{"compound": "V_Ga near the interface of HfO2 with the (0001) face of GaN", "system": "6.1 Å into the GaN from interface 1 (Ga-face (0001) GaN against HfO2), site bonded to 4 N", "method": "HSE06 hybrid DFT", "remark": "one site in one model; a broken-symmetry spin state", "total spin moment in charge state +1 [μ_B]": 0.00, "shortest N···N separation across the vacancy, charge state +1 [Å]": 3.58, "Hirshfeld spin moment of the N atom carrying the most spin, charge state +1 [μ_B]": 0.76}
{"compound": "amorphous oxide with a metal composition of In:Ga:Zn = 2:1:3", "system": "In atom (bonded to 6 O at 2.09 to 2.35 Å), defect-free quenched configuration #7", "method": "LAK on r²SCAN geometries", "remark": "such values missed their lab check, which had only other elements; a learned potential made the glass", "C_Q(¹¹⁵In) [MHz]": 168}
{"compound": "amorphous oxide with a metal composition of In:Ga:Zn = 4:2:3", "system": "O atom (of a hydroxyl; neighbours Ga at 1.89 Å (which has 5 O), Zn at 1.93 Å (4 O); H at 0.995 Å; 0.99 Å from the defect) at interstitial H (charge +1; as a hydroxyl; nearest metals Ga at 2.3 Å, Zn at 2.4 Å, Ga at 2.8 Å, In at 3.1 Å and Zn at 3.2 Å), smeared by 1 eV, energy axis anchored to the peak position measured for ZnO", "method": "r²SCAN with half a core hole", "remark": "such values missed their lab check; a learned potential made the glass", "X-ray absorption onset E_onset at the O K edge (0.25 Mb criterion) [eV]": 534.17, "O K-edge absorption centroid position in the 528–548 eV window [eV]": 540.20, "oxygen K-shell absorption peak energy E_p (only peak) [eV]": 539.8}
{"compound": "elementary step N(CH3)2* → CH3NCH2* + H* on the Si-terminated (10-12) surface of NbSi2 at a preadsorbed Si coverage of 13.7 nm⁻²", "system": "surface cell area 1.53 nm²", "method": "rev-vdW-DF2", "remark": "this method missed its lab check on clean surfaces' barriers; the surface itself rearranges; the layer rearranges into a lower form than its reference; the layer has a lower arrangement that the search missed", "reverse barrier referenced to the products adsorbed separately [eV]": 1.30}
{"compound": "rutile TiO2", "system": "Mo(Ti) defect, net magnetization 1 μB (q = +1), 2 μB (q = 0)", "method": "HSE06 hybrid DFT", "remark": "depends on the cell's size; such barriers missed their lab check, and real ones can be far lower", "ΔE_b for electron capture, q = +1 (classical, from potential energy curves along the configuration coordinate) [eV]": 0.00, "ΔE_b for e⁻ capture (Marcus), initial charge state +1 [eV]": 0.00}
{"compound": "MoCp2Cl2 adsorbed on Mo(110) precovered with 3.4 C2H5 per nm²", "system": "surface cell area 1.75 nm²", "method": "rev-vdW-DF2", "remark": "an adsorbed state may be short-lived; it may split as it lands", "smallest bond length between C of the adsorbate and Mo of the surface [Å]": 2.27, "smallest bond length between H of the adsorbate and Mo of the surface [Å]": 2.04, "smallest bond length between Cl of the adsorbate and Mo of the surface [Å]": 2.59, "longest carbon-carbon bond length in the adsorbate [Å]": 1.50, "d_max(Mo-C) within the adsorbate [Å]": 2.47, "d(C–H) in the adsorbate [Å]": 1.15}
{"compound": "I migration from CuI* onto adsorbed Al(CH3CH(CH2)CH3)2, leaving Al(CH3CH(CH2)CH3)2I* and Cu*, at the Al/Cu-terminated η2-CuAl(001) surface with axes b < c < a", "method": "optB88-vdW//rev-vdW-DF2", "remark": "this method puts whole depositions too far uphill", "reaction energy with each species adsorbed separately [eV]": 0.25}
{"compound": "isolated tungsten adatom on the (110) surface of tantalum subjected to 1.5% tensile biaxial strain", "method": "transition-state theory on r²SCAN+rVV10", "remark": "not checked against measurements", "surface-diffusion hop rate per path, lowest-barrier direction, 25 °C [s⁻¹]": 0.0078, "surface-diffusion hop rate per path, lowest-barrier direction, 100 °C [s⁻¹]": 6.3, "surface-diffusion hop rate per path, lowest-barrier direction, 250 °C [s⁻¹]": 13000, "surface-diffusion hop rate per path, lowest-barrier direction, 400 °C [s⁻¹]": 890000}
{"compound": "amorphous In-Ga-Zn oxide (In:Ga:Zn = 1:2:1)", "system": "Zn atom (neighbours O at 1.92, 1.93 and 1.94 Å; H at 1.76 Å; nearest metal Zn at 3.12 Å; 1.76 Å from the defect) at an O vacancy holding two H (charge +2; as one H on metal and a hydroxyl; the missing O was bonded to 2 In, 1 Ga and 1 Zn; nearest metals Zn at 2.0 Å, In at 2.2 Å, In at 2.3 Å, Ga at 2.5 Å and In at 3.4 Å)", "method": "r2SCAN meta-GGA", "remark": "not checked against measurements; a learned potential made the glass; without the cell's charged background, about 0.2 eV higher per unit of positive charge; with the core hole its sign may differ", "initial-state chemical shift of the Zn 1s binding energy from its mean in the defect-free film [eV]": 0.61, "ΔE_B(Zn 1s, initial state) with respect to the same site in the defect-free cell [eV]": 0.77}
{"compound": "the reaction Ir(MeCp)(chd)* → Ir(chd)* + (MeCp)* on Ir(111) precovered with 5.6 CO per nm²", "system": "1.61 nm² cell, chd: 1,3-cyclohexadiene", "method": "r²SCAN+rVV10//rev-vdW-DF2", "remark": "the same calculation in rev-vdW-DF2 missed its lab check on clean surfaces' barriers; includes a transfer of charge that depends on the cell, and is probably overstated; DFT didn't follow the whole path", "activation energy (E_a) relative to the adsorbed reactant state [eV]": 0.76}
{"compound": "cubic Sc2O3", "space_group": "Ia-3, no. 206", "system": "F(O) defect, net magnetization 1 μB (q = 0), 0 μB (q = -1)", "method": "HSE06 hybrid DFT", "remark": "such barriers missed their lab check, and real ones can be far lower", "ΔE_b for electron capture, q = 0 (classical, from potential energy curves along the configuration coordinate) [eV]": 0.10, "ΔE_b for e⁻ capture (Marcus), initial charge state 0 [eV]": 0.10}
{"compound": "α-cristobalite SiO2(101) with 4.9 F per nm², then modified (added HF: 0.6 per nm²)", "system": "recoil ejection of SiF(OH) from the surface, kick along the outward normal to the group SiF(OH) as a whole, which has 2 Si-O bonds to the surface and whose Si lies 1.47 Å below the highest atom, 1.63 nm² cell at 0 K, one trajectory after a recoil of 17.18 eV", "method": "r²SCAN molecular dynamics", "increase in potential energy at t = 7.5 fs [eV]": 2.49, "increase in potential energy at t = 16.77 fs [eV]": 6.18, "increase in potential energy at t = 26.88 fs [eV]": 9.10, "increase in potential energy at t = 44.05 fs [eV]": 11.89, "increase in potential energy at t = 74.57 fs [eV]": 13.19}
{"compound": "CdTe", "system": "Mo(Cd) defect, Δμ_i = 0 for all elements, relative to the elemental phases", "method": "HSE06 hybrid DFT", "remark": "a hybrid suits this metal reservoir poorly; not checked against measurements", "defect formation enthalpy with the Fermi energy at midgap [eV]": 2.90, "thermodynamically stable charge state at E_F = E_VBM + E_g/2 [e]": 1, "ΔE_f(q = +2) with the Fermi energy at the VBM [eV]": 1.73, "ΔE_f(q = +1) with the Fermi energy at the VBM [eV]": 2.12, "ΔE_f(q = 0) with the Fermi energy at the VBM [eV]": 3.03}
{"compound": "the gas-phase oxidative addition Ir(EtCp)(CO) + SiH4 → IrH(EtCp)(SiH3)(CO)", "method": "PW6B95-D3(BJ)//ωB97X-D3(BJ)", "remark": "the same calculation in ωB97M-V missed its lab check on transition metals' reaction enthalpies; strong spin-orbit coupling is left out", "H(products) − H(reactants) at 298 K [kJ mol⁻¹]": -286.8}
{"compound": "α-Al2O3", "system": "Au(Al) defect, charge -1, spin 1/2, about C1 symmetry, nucleus: O with 3 Al at 1.80 to 1.94 Å and 1 Au at 2.05 Å, 2.05 Å from the atom with the most spin", "method": "r²SCAN on HSE06 geometries", "N↑ − N↓ in the atom's Voronoi cell [electrons]": 0.120}
{"compound": "Si", "space_group": "Fd-3m", "system": "interstitial Au at the intrinsic stacking fault on (111), charge +1, relative to its lowest site in the bulk", "method": "r²SCAN (VASP)", "remark": "not checked against measurements", "E_site at d = 11.3 Å from the fault center (next to 10 Si) [eV]": 0.175}
{"compound": "TiSi2O6 glass", "system": "one CO molecule, at one cell's bottleneck, in a ring of 3 Ti, 4 Si and 7 O atoms, centred 1.93 Å from the nearest atom of the undisturbed glass, closest contact C to O 2.40 Å", "method": "r²SCAN on r²SCAN+rVV10 geometries", "remark": "not checked against measurements; a learned potential made the glass", "energy barrier for permeation from the gas phase to the highest saddle point on the most favourable path through the glass [eV]": 1.01, "activation energy for diffusion, from the most stable site to the top of the easiest path through the glass [eV]": 1.16}
{"compound": "two-step (AB) thermal ALD of Ni on single-crystal Ni(111), A = NiCl2, B = HCHO", "system": "doses: 10 Pa for 2 s then 100 Pa for 10 s, with 5 s purges", "method": "a mean-field microkinetic model on RPBE//rev-vdW-DF2 (worse than guessing on published processes)", "remark": "this model missed its lab check; growth may be false or begin too cold, as the functionals may put it too far downhill; saturation is unsure, as dense layers rebuild the surface; no growth of Ni", "net growth per cycle of nickel at a deposition temperature of 100 °C [atoms/nm²]": 0.00, "net growth per cycle of nickel at a deposition temperature of 200 °C [atoms/nm²]": 0.078}
{"compound": "reaction CoH(PF3)4(g) + 1/2 H2O2(g) → Co(s) + 4 PF3(g) + H2O(g)", "method": "ωB97M-V with measured sublimation enthalpies", "remark": "this method missed its lab check", "298 K reaction enthalpy [eV]": -1.01}
{"compound": "Ru(0001)–amorphous SiO2–Ru(0001) junction with O added at an areal density of 1.1 nm⁻²", "system": "O atom (bonded to 1 Si at 1.57 Å and 1 La at 2.19 Å with an angle of 148°; bonded to the added La; 3.7 Å into the amorphous SiO2 from the electrode's outer plane) at La on Si's site (2.8 Å into the amorphous SiO2 from the electrode's outer plane) in a stack", "method": "r2SCAN meta-GGA", "remark": "one small model of the interface", "net atomic charge of O from Bader analysis of the ground state [e]": -1.54, "change in the atom's electron count on creating its core hole, for bands within about 1 eV of the Fermi level": 0.00}
{"compound": "reaction Cu(hfac)(vtms)(g) + 7/6 [AlH(CH3)2]3(g) → CuAl2(s) + Al(hfac)(CH3)2(g) + 1/2 Al(CH3)3(g) + vtms(g) + 7/2 CH4(g)", "system": "hfac: hexafluoroacetylacetonate, vtms: vinyltrimethylsilane, SiC5H12", "method": "ωB97M(2) with measured sublimation enthalpies and rev-vdW-DF2's formation energy of the solid", "remark": "the same calculation in ωB97M-V missed its lab check", "298 K reaction enthalpy [eV]": -2.75}
{"compound": "the aqueous cleavage of the Si-O bond of Si(OH)3-OC(O)CH3 (a cluster model of deposited SiO2) by HF", "system": "3 further explicit waters, etchant at 1 mol/L, associative path", "method": "ωB97M-V/SMD//B3LYP-D4", "remark": "this method missed its lab check", "activation free energy at 25 °C (largest rise from the reactants or any earlier minimum) [kJ mol⁻¹]": 39.1, "common logarithm of the transition-state theory (TST) rate per bond per second in 1 molar etchant at 25 °C": 5.9, "log_10 of the per-bond second-order Eyring rate constant (M⁻¹ s⁻¹) at 25 °C in the dilute limit": 5.9}
{"compound": "aqueous oxidation of the Si-Sb bond of SiH2(OH)-SbH2 (a cluster model of antimony-doped silicon) by peracetic acid with HF", "system": "3 additional explicit waters, 1 M preassociated etchant, alternative (not the lowest) path, multistep oxidation", "method": "PBE0-D3(BJ)/SMD//B3LYP-D4", "remark": "this method missed its lab check; rough, as a constrained structure stands in for a saddle", "activation free energy at 25 °C (largest rise from the reactants or any earlier minimum) [kJ mol⁻¹]": 62.5}
{"compound": "SiH3N(CH3)2* → N(CH3)2* + SiH3* on tetragonal MoSi2(112) (Si-terminated) with 19.4 Mo/nm² preadsorbed", "system": "surface cell area 1.24 nm²", "method": "r²SCAN+rVV10//rev-vdW-DF2", "remark": "the same calculation in rev-vdW-DF2 missed its lab check on clean surfaces' barriers; the barrier may be too high, as the path starts above the reactants' lowest state; the surface itself rearranges; the layer rearranges into a higher form than its reference, and a lower one may exist", "E_TS relative to the gas-phase reactant [eV]": -2.69}